Relaxed structures from a DFT study of a Ga vacancy near the interface of pseudomorphic Al0.25Ga0.75N on GaN(0001)

They can include metastable forms and reference structures, such as a clean host or a free molecule. Learned potentials proposed many of the starting structures, and made any amorphous part.

A periodic cell (Al20Ga139N160, charge +1, net moment 4 μB), relaxed in HSE06:
319
Lattice="12.7344 0 0 0 11.0283 0 0 0 25.7721" pbc="T T T"
N -0.001 1.841 0.716
N 3.182 1.839 0.671
N 6.366 1.841 0.715
N 9.549 1.839 0.67
N 1.589 4.594 0.715
N 4.776 4.595 0.715
N 7.956 4.595 0.714
N 11.143 4.595 0.715
N 3.183 7.355 0.714
N 6.366 7.353 0.67
N 9.549 7.355 0.714
N 12.733 7.353 0.67
N 1.592 10.109 0.716
N 4.772 10.109 0.715
N 7.96 10.109 0.714
N 11.139 10.109 0.715
Ga 1.595 0.923 1.334
Ga 4.77 0.923 1.334
Ga 7.962 0.922 1.333
Ga 11.136 0.923 1.334
Ga 3.183 3.671 1.334
Ga 6.366 3.677 1.347
Ga 9.549 3.672 1.333
Ga 12.732 3.677 1.347
Ga 1.586 6.437 1.332
Ga 4.779 6.437 1.333
Ga 7.953 6.436 1.335
Ga 11.145 6.437 1.333
Ga 3.182 9.191 1.347
Ga 6.367 9.185 1.333
Ga 9.549 9.19 1.346
Ga 12.733 9.185 1.333
N 1.592 0.921 3.296
N 4.772 0.921 3.294
N 7.959 0.92 3.292
N 11.139 0.921 3.293
N 3.183 3.675 3.294
N 6.367 3.677 3.3
N 9.548 3.675 3.292
N 12.732 3.677 3.302
N 1.588 6.436 3.29
N 4.777 6.435 3.292
N 7.955 6.434 3.294
N 11.142 6.435 3.292
N 3.182 9.19 3.302
N 6.367 9.188 3.292
N 9.548 9.19 3.3
N 12.733 9.188 3.293
Ga 3.183 1.839 3.925
Ga 6.367 1.839 3.922
Ga 9.547 1.84 3.925
Ga 12.732 1.838 3.922
Ga 1.591 4.598 3.919
Ga 4.775 4.597 3.922
Ga 7.958 4.596 3.925
Ga 11.138 4.597 3.922
Ga 3.183 7.35 3.921
Ga 6.367 7.353 3.928
Ga 9.548 7.352 3.925
Ga 12.732 7.351 3.925
Ga 1.589 10.109 3.921
Ga 4.777 10.109 3.919
Ga 7.957 10.11 3.924
Ga 11.14 10.109 3.919
N 3.183 1.839 5.889
N 6.368 1.84 5.882
N 9.546 1.84 5.884
N 12.732 1.839 5.888
N 1.591 4.6 5.879
N 4.777 4.597 5.883
N 7.958 4.595 5.886
N 11.137 4.597 5.882
N 3.183 7.349 5.882
N 12.732 7.35 5.883
N 6.367 7.352 5.887
N 9.548 7.352 5.885
N 1.59 10.109 5.888
N 4.778 10.108 5.879
N 7.957 10.11 5.885
N 11.138 10.108 5.878
Ga 1.59 0.919 6.497
Ga 4.782 0.916 6.503
Ga 7.957 0.919 6.513
Ga 11.134 0.916 6.502
Ga 3.183 3.685 6.503
Ga 6.367 3.676 6.515
Ga 9.548 3.677 6.515
Ga 12.732 3.685 6.502
Ga 1.591 6.436 6.513
Ga 4.776 6.434 6.514
Ga 7.958 6.432 6.516
Ga 11.138 6.434 6.513
Ga 3.189 9.187 6.502
Ga 6.368 9.19 6.514
Ga 9.547 9.189 6.514
Ga 12.725 9.187 6.502
N 1.589 0.919 8.487
N 4.779 0.914 8.463
N 7.957 0.918 8.475
N 11.135 0.913 8.462
N 0 3.686 8.465
N 3.18 3.686 8.464
N 6.364 3.675 8.479
N 9.55 3.675 8.477
N 1.59 6.438 8.477
N 4.775 6.434 8.475
N 7.957 6.431 8.476
N 11.139 6.434 8.475
N 3.191 9.188 8.464
N 6.367 9.19 8.476
N 9.548 9.189 8.478
N 12.724 9.189 8.462
Ga 3.188 1.842 9.05
Ga 6.367 1.836 9.104
Ga 9.547 1.837 9.101
Ga 12.726 1.842 9.05
Ga 1.591 4.601 9.101
Ga 4.774 4.598 9.105
Ga 7.959 4.595 9.109
Ga 11.138 4.598 9.104
Ga 9.547 7.35 9.107
Ga 3.186 7.351 9.104
Ga 6.368 7.351 9.105
Ga 12.729 7.352 9.101
Ga 1.589 10.103 9.05
Ga 4.779 10.109 9.101
Ga 7.956 10.11 9.106
Ga 11.138 10.108 9.1
N 3.396 1.963 10.983
N 12.516 1.961 10.984
N 1.587 9.86 10.985
N 6.374 1.836 11.069
N 9.541 1.839 11.063
N 1.593 4.608 11.07
N 4.779 4.603 11.069
N 7.96 4.595 11.07
N 11.131 4.604 11.068
N 3.19 7.342 11.069
N 9.545 7.35 11.069
N 12.726 7.345 11.064
N 6.37 7.353 11.064
N 4.785 10.107 11.069
N 7.955 10.111 11.069
N 11.135 10.107 11.069
Ga 4.817 0.889 11.735
Ga 7.959 0.915 11.712
Ga 11.093 0.888 11.734
Ga 0.002 3.734 11.722
Ga 3.178 3.731 11.735
Ga 6.37 3.676 11.699
Ga 9.546 3.674 11.71
Ga 1.589 6.449 11.712
Ga 4.79 6.437 11.712
Ga 7.956 6.43 11.71
Ga 11.129 6.437 11.712
Ga 3.234 9.169 11.722
Ga 6.378 9.181 11.712
Ga 9.536 9.183 11.7
Ga 12.68 9.166 11.734
N 6.367 3.676 13.648
N 9.549 9.191 13.648
N 4.753 0.934 13.678
N 7.989 0.935 13.671
N 11.105 0.932 13.678
N 9.55 3.64 13.671
N 0 3.685 13.654
N 3.185 3.653 13.678
N 1.561 6.452 13.673
N 4.808 6.454 13.671
N 7.928 6.451 13.671
N 11.168 6.452 13.671
N 3.19 9.189 13.654
N 6.366 9.157 13.672
N 12.725 9.152 13.678
N 1.623 0.939 13.932
Ga 6.38 1.845 14.3
Al 9.541 1.841 14.285
Al 3.24 1.872 14.303
Ga 12.686 1.867 14.31
Ga 1.59 4.601 14.31
Ga 4.79 4.605 14.3
Ga 7.958 4.597 14.294
Ga 11.133 4.602 14.299
Ga 3.188 7.345 14.301
Al 12.729 7.343 14.286
Al 6.37 7.354 14.281
Ga 9.546 7.355 14.296
Ga 1.591 10.055 14.31
Ga 4.78 10.106 14.31
Ga 7.96 10.108 14.298
Ga 11.132 10.104 14.31
N 3.192 1.845 16.186
N 9.55 1.839 16.174
N 6.368 1.874 16.249
N 4.806 4.58 16.249
N 7.928 4.578 16.246
N 11.171 4.58 16.248
N 3.184 7.387 16.249
N 6.367 7.354 16.173
N 9.55 7.388 16.248
N 12.733 7.352 16.174
N 7.989 10.093 16.249
N 12.726 1.878 16.259
N 1.561 4.58 16.254
N 1.621 10.084 16.259
N 4.745 10.092 16.255
N 11.111 10.092 16.255
Ga 1.598 0.924 16.859
Ga 4.776 0.921 16.869
Ga 7.966 0.923 16.861
Ga 11.127 0.923 16.867
Ga 3.185 3.678 16.869
Al 6.369 3.678 16.855
Ga 9.548 3.669 16.86
Al 12.731 3.684 16.861
Ga 1.583 6.441 16.863
Ga 4.785 6.44 16.861
Ga 7.951 6.437 16.858
Ga 11.146 6.439 16.861
Al 3.188 9.187 16.862
Ga 6.37 9.18 16.862
Al 9.547 9.189 16.857
Ga 12.728 9.178 16.867
N -0.001 3.678 18.746
N 6.366 3.677 18.742
N 3.183 9.191 18.746
N 9.549 9.191 18.744
N 1.623 0.939 18.809
N 4.743 0.938 18.815
N 7.991 0.939 18.812
N 11.109 0.938 18.815
N 3.183 3.641 18.815
N 9.55 3.639 18.811
N 1.559 6.454 18.813
N 4.807 6.453 18.811
N 7.926 6.452 18.81
N 11.174 6.453 18.811
N 6.367 9.153 18.812
N 12.733 9.153 18.815
Ga -0.001 1.847 19.421
Al 3.183 1.839 19.419
Ga 6.368 1.848 19.422
Al 9.549 1.84 19.42
Ga 1.584 4.593 19.424
Ga 4.784 4.593 19.422
Ga 7.951 4.592 19.42
Ga 11.147 4.593 19.422
Ga 3.184 7.36 19.423
Al 6.367 7.353 19.419
Ga 9.549 7.361 19.42
Al 12.733 7.352 19.421
Ga 1.598 10.106 19.421
Ga 4.769 10.105 19.423
Ga 7.965 10.106 19.422
Ga 11.133 10.105 19.423
N 3.182 1.839 21.304
N 9.55 1.839 21.305
N -0.001 7.353 21.306
N 6.366 7.353 21.304
N -0.001 1.876 21.374
N 6.366 1.876 21.375
N 1.558 4.577 21.375
N 4.807 4.577 21.375
N 7.926 4.577 21.373
N 11.173 4.577 21.374
N 3.183 7.39 21.375
N 9.55 7.39 21.373
N 1.623 10.092 21.374
N 4.742 10.091 21.375
N 7.99 10.092 21.374
N 11.109 10.091 21.375
Ga 1.598 0.924 21.98
Ga 4.767 0.924 21.98
Ga 7.966 0.924 21.98
Ga 11.134 0.924 21.98
Ga 3.183 3.668 21.98
Al 6.367 3.677 21.98
Ga 9.549 3.668 21.98
Al 12.733 3.677 21.98
Ga 1.583 6.438 21.981
Ga 4.782 6.439 21.98
Ga 7.95 6.438 21.979
Ga 11.149 6.438 21.98
Ga -0.001 9.182 21.98
Al 3.182 9.191 21.98
Ga 6.366 9.182 21.98
Al 9.549 9.191 21.98
N 1.625 0.94 23.934
N 4.74 0.94 23.933
N 7.992 0.94 23.933
N 11.107 0.94 23.933
N 3.182 3.637 23.933
N 9.549 3.637 23.933
N 6.366 3.677 23.871
N 12.733 3.677 23.871
N 1.556 6.454 23.934
N 4.809 6.454 23.933
N 7.923 6.454 23.933
N 11.175 6.454 23.933
N -0.001 9.152 23.933
N 3.182 9.191 23.871
N 6.366 9.151 23.933
N 9.55 9.191 23.871
Ga -0.001 1.844 24.534
Al 3.182 1.839 24.544
Ga 6.366 1.844 24.534
Al 9.55 1.839 24.543
Ga 1.586 4.593 24.534
Ga 4.779 4.593 24.534
Ga 7.953 4.594 24.534
Ga 11.146 4.593 24.534
Ga 3.183 7.358 24.534
Al 6.366 7.353 24.543
Ga 9.549 7.358 24.534
Al 12.733 7.353 24.543
Ga 1.595 10.108 24.535
Ga 4.77 10.107 24.534
Ga 7.962 10.107 24.534
Ga 11.137 10.107 24.534

A periodic cell (Al20Ga139N160, net moment 3 μB), relaxed in HSE06:
319
Lattice="12.7344 0 0 0 11.0283 0 0 0 25.7721" pbc="T T T"
N 3.182 1.839 0.668
N 6.366 1.841 0.712
N 9.549 1.839 0.668
N 12.733 1.841 0.712
N 1.589 4.595 0.712
N 4.776 4.595 0.712
N 7.956 4.595 0.713
N 11.143 4.595 0.712
N 3.183 7.355 0.712
N 6.366 7.353 0.668
N 9.549 7.355 0.712
N 12.733 7.353 0.667
N 1.592 10.109 0.712
N 4.772 10.109 0.712
N 7.96 10.109 0.712
N 11.139 10.109 0.712
Ga 1.595 0.922 1.333
Ga 4.769 0.923 1.333
Ga 7.962 0.922 1.334
Ga 11.136 0.923 1.333
Ga 3.182 3.671 1.333
Ga 6.366 3.677 1.347
Ga 9.549 3.671 1.334
Ga 12.733 3.677 1.346
Ga 1.586 6.437 1.332
Ga 4.779 6.437 1.334
Ga 7.953 6.436 1.335
Ga 11.146 6.437 1.334
Ga 3.182 9.191 1.346
Ga 6.366 9.185 1.334
Ga 9.549 9.19 1.347
Ga 12.733 9.185 1.333
N 1.592 0.921 3.292
N 4.772 0.921 3.292
N 7.959 0.92 3.292
N 11.138 0.921 3.292
N 3.183 3.675 3.292
N 6.366 3.677 3.3
N 9.548 3.675 3.292
N 12.732 3.677 3.3
N 1.588 6.435 3.29
N 4.776 6.435 3.292
N 7.955 6.434 3.294
N 11.142 6.435 3.292
N 3.182 9.19 3.299
N 6.367 9.188 3.292
N 9.548 9.19 3.299
N 12.732 9.188 3.291
Ga 3.183 1.839 3.929
Ga 6.367 1.838 3.928
Ga 9.548 1.839 3.93
Ga 12.732 1.838 3.925
Ga 1.591 4.598 3.925
Ga 4.774 4.597 3.928
Ga 7.958 4.596 3.93
Ga 11.139 4.597 3.927
Ga 3.182 7.351 3.927
Ga 6.366 7.352 3.933
Ga 9.549 7.351 3.929
Ga 12.732 7.352 3.93
Ga 1.589 10.109 3.925
Ga 4.776 10.11 3.925
Ga 7.957 10.11 3.929
Ga 11.14 10.11 3.924
N 3.183 1.84 5.886
N 6.367 1.839 5.885
N 9.547 1.839 5.886
N 12.731 1.839 5.884
N 1.591 4.599 5.881
N 4.775 4.596 5.885
N 7.957 4.595 5.888
N 11.138 4.597 5.884
N 3.183 7.351 5.884
N 6.366 7.352 5.889
N 9.549 7.352 5.887
N 12.732 7.351 5.885
N 1.59 10.109 5.884
N 4.777 10.109 5.881
N 7.957 10.11 5.886
N 11.139 10.108 5.88
Ga 1.59 0.92 6.507
Ga 4.777 0.917 6.515
Ga 7.957 0.919 6.523
Ga 11.137 0.917 6.514
Ga 3.182 3.682 6.516
Ga 6.365 3.676 6.524
Ga 9.549 3.676 6.524
Ga 12.733 3.682 6.514
Ga 1.591 6.436 6.523
Ga 4.774 6.433 6.523
Ga 7.958 6.432 6.524
Ga 11.14 6.433 6.523
Ga 3.186 9.189 6.513
Ga 6.366 9.19 6.522
Ga 9.548 9.19 6.522
Ga 12.728 9.189 6.513
N 1.589 0.92 8.475
N 4.775 0.915 8.47
N 7.956 0.919 8.479
N 11.138 0.915 8.467
N 0.001 3.682 8.47
N 3.178 3.681 8.47
N 6.363 3.675 8.484
N 9.551 3.675 8.481
N 1.59 6.439 8.48
N 4.773 6.433 8.479
N 7.957 6.431 8.48
N 11.141 6.433 8.479
N 3.187 9.192 8.47
N 6.366 9.189 8.479
N 9.548 9.189 8.481
N 12.727 9.191 8.467
Ga 0.002 1.836 9.082
Ga 3.176 1.836 9.085
Ga 6.363 1.835 9.118
Ga 9.551 1.836 9.115
Ga 1.591 4.6 9.115
Ga 4.77 4.595 9.119
Ga 7.958 4.593 9.119
Ga 11.142 4.596 9.118
Ga 9.549 7.349 9.117
Ga 3.184 7.355 9.118
Ga 6.366 7.351 9.114
Ga 12.731 7.356 9.115
Ga 1.589 10.115 9.082
Ga 4.776 10.11 9.114
Ga 7.956 10.11 9.116
Ga 11.141 10.11 9.113
N 3.362 1.944 11.005
N 12.548 1.944 11.003
N 1.588 9.897 11.002
N 6.371 1.832 11.076
N 9.543 1.835 11.07
N 1.593 4.611 11.074
N 4.774 4.603 11.076
N 7.96 4.593 11.076
N 11.135 4.603 11.075
N 3.191 7.348 11.076
N 9.545 7.349 11.074
N 12.725 7.35 11.07
N 6.37 7.352 11.069
N 4.786 10.107 11.073
N 7.955 10.11 11.074
N 11.134 10.106 11.073
Ga 4.792 0.894 11.742
Ga 7.96 0.917 11.719
Ga 11.117 0.893 11.74
Ga 0.011 3.712 11.728
Ga 3.169 3.708 11.741
Ga 6.364 3.673 11.704
Ga 9.55 3.671 11.715
Ga 1.589 6.45 11.717
Ga 4.784 6.436 11.719
Ga 7.955 6.429 11.716
Ga 11.135 6.436 11.719
Ga 3.218 9.187 11.729
Ga 6.374 9.183 11.718
Ga 9.541 9.185 11.706
Ga 12.697 9.184 11.741
N 4.754 0.934 13.683
N 7.989 0.936 13.678
N 11.104 0.933 13.682
N 9.55 3.641 13.676
N 3.185 3.653 13.683
N 6.367 3.676 13.652
N 12.733 3.686 13.659
N 1.561 6.454 13.677
N 4.808 6.453 13.678
N 7.928 6.45 13.676
N 11.169 6.452 13.678
N 3.19 9.187 13.659
N 6.367 9.156 13.677
N 9.549 9.19 13.653
N 12.725 9.152 13.682
N 1.624 0.94 13.798
Ga 0.011 1.834 14.268
Al 3.181 1.838 14.264
Ga 6.37 1.842 14.299
Al 9.549 1.839 14.284
Ga 1.589 4.597 14.304
Ga 4.78 4.598 14.298
Ga 7.957 4.594 14.294
Ga 11.14 4.595 14.298
Ga 3.184 7.354 14.298
Al 6.368 7.353 14.282
Ga 9.549 7.355 14.296
Al 12.732 7.352 14.284
Ga 1.592 10.124 14.268
Ga 4.774 10.109 14.305
Ga 7.96 10.109 14.297
Ga 11.138 10.108 14.304
N 3.196 1.847 16.176
N 9.548 1.84 16.177
N 12.725 1.879 16.248
N 7.928 4.579 16.25
N 6.368 7.354 16.176
N 12.733 7.351 16.177
N 1.622 10.082 16.248
N 6.37 1.875 16.253
N 1.561 4.58 16.255
N 4.809 4.581 16.252
N 11.17 4.581 16.252
N 3.185 7.386 16.252
N 9.549 7.389 16.251
N 4.746 10.092 16.256
N 7.989 10.093 16.252
N 11.11 10.092 16.255
Ga 1.599 0.925 16.824
Al 12.732 3.675 16.848
Al 3.18 9.191 16.849
Ga 4.768 0.927 16.855
Ga 7.966 0.924 16.856
Ga 11.137 0.927 16.852
Ga 3.185 3.669 16.854
Al 6.368 3.677 16.851
Ga 9.55 3.669 16.855
Ga 1.584 6.439 16.856
Ga 4.783 6.439 16.856
Ga 7.951 6.438 16.854
Ga 11.148 6.439 16.855
Ga 0.003 9.183 16.852
Ga 6.367 9.183 16.857
Al 9.55 9.191 16.852
N 6.367 3.677 18.743
N 12.733 3.678 18.741
N 3.184 9.19 18.742
N 9.549 9.191 18.744
N 1.624 0.939 18.797
N 4.744 0.938 18.812
N 7.991 0.939 18.812
N 11.109 0.938 18.81
N 3.183 3.641 18.811
N 9.55 3.64 18.811
N 1.559 6.453 18.812
N 4.808 6.453 18.812
N 7.926 6.452 18.811
N 11.174 6.453 18.812
N 6.367 9.153 18.812
N 12.733 9.153 18.811
Ga 0.003 1.845 19.406
Al 3.181 1.838 19.407
Ga 6.366 1.847 19.414
Al 9.551 1.839 19.413
Ga 1.584 4.592 19.413
Ga 4.781 4.592 19.414
Ga 7.952 4.592 19.414
Ga 11.149 4.592 19.413
Al -0.001 7.354 19.413
Ga 3.183 7.362 19.414
Al 6.367 7.353 19.414
Ga 9.55 7.361 19.415
Ga 1.598 10.11 19.407
Ga 4.767 10.106 19.413
Ga 7.965 10.107 19.415
Ga 11.136 10.107 19.413
N 3.182 1.839 21.299
N 9.55 1.839 21.303
N -0.001 7.353 21.303
N 6.367 7.353 21.303
N 0 1.876 21.368
N 6.367 1.876 21.372
N 1.558 4.577 21.371
N 4.807 4.577 21.372
N 7.926 4.577 21.372
N 11.174 4.577 21.372
N 3.183 7.39 21.372
N 9.55 7.39 21.372
N 1.623 10.092 21.368
N 4.742 10.091 21.372
N 7.99 10.091 21.373
N 11.109 10.091 21.371
Ga 1.598 0.924 21.971
Ga 4.766 0.924 21.972
Ga 7.966 0.924 21.974
Ga 11.135 0.924 21.971
Al -0.001 3.676 21.973
Ga 3.182 3.667 21.971
Al 6.366 3.677 21.975
Ga 9.55 3.668 21.974
Ga 1.583 6.438 21.973
Ga 4.782 6.438 21.974
Ga 7.951 6.438 21.974
Ga 11.149 6.438 21.974
Ga 0 9.183 21.971
Al 3.182 9.192 21.973
Ga 6.366 9.182 21.974
Al 9.55 9.191 21.975
N 1.625 0.94 23.929
N 4.74 0.94 23.93
N 7.992 0.94 23.931
N 11.107 0.94 23.93
N 3.182 3.637 23.929
N 9.549 3.637 23.931
N 6.366 3.677 23.869
N 12.733 3.676 23.867
N 1.556 6.454 23.93
N 4.809 6.454 23.931
N 7.923 6.454 23.931
N 11.175 6.454 23.93
N -0.001 9.152 23.929
N 3.182 9.191 23.867
N 6.366 9.151 23.931
N 9.55 9.191 23.868
Ga -0.001 1.844 24.53
Al 3.182 1.839 24.539
Ga 6.366 1.844 24.53
Al 9.55 1.839 24.54
Ga 1.586 4.593 24.53
Ga 4.778 4.593 24.53
Ga 7.954 4.593 24.531
Ga 11.146 4.593 24.53
Al -0.001 7.353 24.539
Ga 3.183 7.358 24.53
Al 6.366 7.353 24.541
Ga 9.55 7.358 24.531
Ga 1.595 10.108 24.53
Ga 4.77 10.108 24.53
Ga 7.962 10.107 24.531
Ga 11.137 10.108 24.53

A periodic cell (Al20Ga139N160, net moment 1 μB), relaxed in HSE06:
319
Lattice="12.7344 0 0 0 11.0283 0 0 0 25.7721" pbc="T T T"
N 3.182 1.839 0.667
N 6.366 1.841 0.712
N 9.549 1.839 0.667
N 12.733 1.841 0.71
N 1.588 4.595 0.711
N 4.776 4.595 0.712
N 7.956 4.595 0.712
N 11.142 4.595 0.711
N 3.182 7.355 0.711
N 6.366 7.353 0.668
N 9.549 7.355 0.712
N 12.732 7.353 0.667
N 1.592 10.109 0.711
N 4.772 10.109 0.712
N 7.959 10.109 0.711
N 11.139 10.109 0.711
Ga 1.595 0.923 1.335
Ga 4.769 0.923 1.335
Ga 7.963 0.922 1.336
Ga 11.136 0.923 1.334
Ga 3.182 3.672 1.335
Ga 6.366 3.677 1.349
Ga 9.549 3.671 1.336
Ga 12.732 3.677 1.347
Ga 1.585 6.437 1.334
Ga 4.779 6.437 1.335
Ga 7.953 6.436 1.337
Ga 11.145 6.436 1.336
Ga 3.182 9.191 1.348
Ga 6.366 9.185 1.335
Ga 9.549 9.19 1.348
Ga 12.732 9.185 1.335
N 1.592 0.921 3.29
N 4.773 0.921 3.291
N 7.96 0.92 3.292
N 11.139 0.921 3.289
N 3.182 3.675 3.291
N 6.367 3.677 3.3
N 9.549 3.674 3.292
N 12.732 3.677 3.297
N 1.588 6.435 3.289
N 4.776 6.435 3.291
N 7.956 6.434 3.293
N 11.142 6.434 3.291
N 3.182 9.19 3.299
N 6.367 9.188 3.291
N 9.548 9.19 3.299
N 12.732 9.188 3.291
Ga 3.182 1.839 3.93
Ga 6.368 1.838 3.928
Ga 9.55 1.839 3.934
Ga 12.732 1.838 3.927
Ga 1.589 4.596 3.927
Ga 4.774 4.596 3.928
Ga 7.96 4.595 3.932
Ga 11.14 4.595 3.931
Ga 3.182 7.35 3.927
Ga 6.366 7.352 3.933
Ga 9.55 7.351 3.931
Ga 12.732 7.351 3.931
Ga 1.589 10.11 3.927
Ga 4.776 10.109 3.925
Ga 7.957 10.11 3.93
Ga 11.14 10.111 3.927
N 3.183 1.839 5.885
N 6.369 1.839 5.884
N 9.551 1.838 5.887
N 12.732 1.839 5.88
N 1.589 4.597 5.881
N 4.776 4.596 5.884
N 7.959 4.594 5.888
N 11.141 4.594 5.885
N 3.182 7.349 5.883
N 12.732 7.35 5.884
N 6.367 7.352 5.888
N 9.55 7.351 5.886
N 1.589 10.109 5.883
N 4.777 10.108 5.88
N 7.958 10.11 5.886
N 11.139 10.111 5.88
Ga 1.585 0.922 6.513
Ga 4.778 0.917 6.512
Ga 7.961 0.92 6.524
Ga 11.144 0.92 6.527
Ga 3.181 3.683 6.513
Ga 6.367 3.676 6.523
Ga 9.552 3.675 6.527
Ga 12.733 3.674 6.528
Ga 1.589 6.433 6.522
Ga 4.774 6.433 6.522
Ga 7.959 6.432 6.524
Ga 11.14 6.43 6.525
Ga 3.185 9.188 6.511
Ga 6.367 9.191 6.521
Ga 9.55 9.19 6.522
Ga 12.726 9.188 6.511
N 1.588 0.92 8.471
N 4.777 0.915 8.467
N 7.959 0.919 8.479
N 11.145 0.916 8.472
N 0.003 3.676 8.475
N 3.179 3.684 8.466
N 6.364 3.675 8.483
N 9.552 3.674 8.481
N 1.589 6.438 8.479
N 4.773 6.433 8.479
N 7.957 6.431 8.48
N 11.14 6.431 8.479
N 3.188 9.189 8.467
N 6.366 9.19 8.479
N 9.547 9.188 8.48
N 12.725 9.19 8.463
Ga 3.171 1.836 9.065
Ga 6.367 1.835 9.112
Ga 9.559 1.834 9.12
Ga 1.585 4.596 9.114
Ga 4.77 4.595 9.112
Ga 7.962 4.592 9.117
Ga 11.148 4.589 9.124
Ga 9.55 7.35 9.116
Ga 3.181 7.353 9.111
Ga 6.367 7.351 9.11
Ga 12.729 7.356 9.11
Ga 1.585 10.119 9.065
Ga 4.775 10.11 9.106
Ga 7.958 10.111 9.113
Ga 11.14 10.116 9.113
Ga 0.002 1.835 9.178
N 3.385 1.955 10.988
N 1.587 9.873 10.988
N 6.369 1.833 11.074
N 9.538 1.833 11.072
N 12.684 1.866 11.062
N 1.585 4.611 11.074
N 4.774 4.604 11.074
N 7.958 4.595 11.075
N 11.135 4.609 11.078
N 3.186 7.344 11.075
N 6.368 7.352 11.068
N 9.543 7.355 11.075
N 12.722 7.352 11.068
N 4.784 10.105 11.072
N 7.951 10.111 11.073
N 11.129 10.113 11.072
Ga 4.805 0.89 11.734
Ga 7.969 0.919 11.711
Ga 11.182 0.939 11.699
Ga 0.003 3.632 11.688
Ga 3.161 3.72 11.726
Ga 6.366 3.675 11.698
Ga 9.557 3.668 11.704
Ga 1.577 6.441 11.71
Ga 4.783 6.436 11.711
Ga 7.958 6.431 11.71
Ga 11.133 6.429 11.71
Ga 3.224 9.177 11.72
Ga 6.377 9.182 11.712
Ga 9.543 9.195 11.699
Ga 12.681 9.185 11.725
N 6.364 3.677 13.65
N 4.752 0.934 13.68
N 7.985 0.935 13.675
N 11.1 0.935 13.675
N 9.547 3.642 13.672
N 3.183 3.654 13.677
N 12.729 3.688 13.652
N 1.558 6.455 13.675
N 4.806 6.455 13.673
N 7.925 6.452 13.673
N 11.165 6.456 13.674
N 3.188 9.189 13.656
N 6.363 9.157 13.675
N 9.546 9.193 13.651
N 12.722 9.154 13.676
N 1.624 0.937 13.937
Ga 6.378 1.844 14.294
Al 9.546 1.839 14.272
Al 3.233 1.872 14.293
Ga 12.688 1.866 14.281
Ga 1.579 4.598 14.294
Ga 4.783 4.603 14.292
Ga 7.958 4.596 14.287
Ga 11.138 4.599 14.284
Ga 3.183 7.346 14.294
Al 12.725 7.348 14.278
Al 6.368 7.354 14.278
Ga 9.546 7.357 14.29
Ga 1.586 10.06 14.299
Ga 4.776 10.107 14.305
Ga 7.959 10.11 14.292
Ga 11.13 10.117 14.294
N 3.192 1.846 16.184
N 9.546 1.84 16.171
N 6.366 1.875 16.249
N 4.804 4.581 16.248
N 7.925 4.579 16.246
N 11.168 4.581 16.246
N 3.183 7.388 16.249
N 6.365 7.354 16.173
N 9.547 7.39 16.248
N 12.731 7.354 16.173
N 7.986 10.094 16.249
N 12.725 1.879 16.253
N 1.559 4.581 16.251
N 1.619 10.084 16.257
N 4.743 10.093 16.255
N 11.108 10.093 16.251
Ga 1.593 0.927 16.845
Al 6.366 3.679 16.848
Ga 9.548 3.67 16.849
Al 12.729 3.682 16.848
Al 9.547 9.191 16.849
Ga 4.773 0.923 16.861
Ga 7.966 0.925 16.853
Ga 11.129 0.925 16.853
Ga 3.181 3.679 16.858
Ga 1.581 6.441 16.853
Ga 4.782 6.44 16.854
Ga 7.95 6.438 16.851
Ga 11.144 6.438 16.851
Al 3.184 9.188 16.855
Ga 6.368 9.182 16.855
Ga 12.725 9.18 16.857
N 6.364 3.678 18.74
N 12.732 3.679 18.74
N 3.182 9.191 18.744
N 9.548 9.192 18.74
N 1.622 0.94 18.804
N 4.742 0.939 18.813
N 7.989 0.939 18.809
N 11.107 0.939 18.809
N 3.181 3.642 18.811
N 9.548 3.64 18.807
N 1.557 6.454 18.809
N 4.806 6.454 18.809
N 7.924 6.453 18.808
N 11.172 6.454 18.808
N 6.365 9.154 18.81
N 12.731 9.154 18.811
Al 3.181 1.84 19.411
Ga 6.367 1.848 19.415
Al 9.548 1.84 19.412
Ga 12.732 1.848 19.41
Ga 1.581 4.594 19.414
Ga 4.781 4.593 19.415
Ga 7.95 4.593 19.412
Ga 11.146 4.593 19.412
Ga 3.181 7.36 19.415
Al 6.366 7.353 19.413
Ga 9.548 7.361 19.413
Al 12.731 7.353 19.413
Ga 1.596 10.108 19.413
Ga 4.767 10.106 19.416
Ga 7.964 10.107 19.414
Ga 11.132 10.107 19.414
N 3.181 1.839 21.3
N 9.549 1.84 21.3
N 6.365 7.353 21.301
N 12.732 7.353 21.301
N 6.365 1.877 21.371
N 12.733 1.877 21.368
N 1.557 4.578 21.37
N 4.806 4.578 21.371
N 7.924 4.578 21.369
N 11.172 4.578 21.369
N 3.182 7.39 21.371
N 9.549 7.391 21.37
N 1.622 10.092 21.369
N 4.741 10.092 21.372
N 7.989 10.092 21.371
N 11.108 10.092 21.37
Ga 1.597 0.925 21.973
Ga 4.766 0.925 21.974
Ga 7.965 0.925 21.974
Ga 11.133 0.925 21.973
Ga 3.181 3.669 21.974
Al 6.365 3.678 21.976
Ga 9.548 3.669 21.974
Al 12.732 3.677 21.974
Ga 1.582 6.439 21.975
Ga 4.781 6.439 21.975
Ga 7.95 6.439 21.974
Ga 11.148 6.439 21.974
Al 3.181 9.192 21.975
Ga 6.365 9.182 21.975
Al 9.549 9.191 21.975
Ga 12.732 9.183 21.973
N 1.624 0.94 23.929
N 4.739 0.94 23.93
N 7.991 0.94 23.929
N 11.106 0.94 23.928
N 3.182 3.637 23.929
N 9.549 3.638 23.929
N 6.365 3.677 23.867
N 12.732 3.677 23.866
N 1.555 6.454 23.93
N 4.808 6.454 23.93
N 7.923 6.454 23.929
N 11.175 6.454 23.929
N 3.181 9.191 23.867
N 6.365 9.151 23.93
N 9.549 9.191 23.867
N 12.732 9.152 23.929
Al 3.182 1.839 24.541
Ga 6.366 1.844 24.532
Al 9.549 1.839 24.541
Ga 12.732 1.844 24.531
Ga 1.585 4.593 24.531
Ga 4.778 4.593 24.532
Ga 7.953 4.594 24.532
Ga 11.145 4.594 24.531
Ga 3.182 7.358 24.532
Al 6.366 7.353 24.541
Ga 9.549 7.358 24.532
Al 12.732 7.353 24.541
Ga 1.594 10.108 24.532
Ga 4.769 10.108 24.532
Ga 7.962 10.108 24.532
Ga 11.136 10.108 24.531
